Calculated properties

## trigonal ordered Ga0.625Al0.375Te (No. 156)
PET-MAD-S 1.6+D3(BJ) (machine-learned potential) results
formation energy per atom: -0.44 eV/atom